{"formula": "amorphous Si52N56H16 (a model of Si-rich SiN:H at 13 at.% H concentration)", "case": "reaction Si-H + H2 → Si-H + H2 of one molecule with one Si-H bond, at one 1.5 Å bond picked for a low transition state, with the attacked Si bonded to 1 H, 1 N and 2 Si, and the leaving H to 1 Si", "xc": "PBE0-D3(BJ) on r2SCAN+rVV10 geometries", "remark": "not checked against measurements; the glass is a bond-switching model", "energy of the pre-reaction complex relative to the gas-phase molecule and the bare glass [eV]": 1.20}